We ran MACE-MPA-0 (machine-learned potential) on the monoclinic CuBaSbSe₃(010) surface (#11) (8.2 Å film) and found that its surface energy is 0.30 J m-2.

When the orthorhombic InRu₃Sc₂(100) surface (#65) (6.6 Å film) is calculated with DFT-PBEsol, the surface energy is 2.09 J m-2.